Calculated properties

formula, space group, functional, mean net atomic charge of Gd from Bader analysis [e], mean net atomic charge of Si from Bader analysis [e], mean net atomic charge of S from Bader analysis [e], mean net atomic charge of At from Bader analysis [e]
Gd3Si2S8At, "C2/c, monoclinic", r2SCAN meta-GGA, 1.98, 2.73, -1.36, -0.52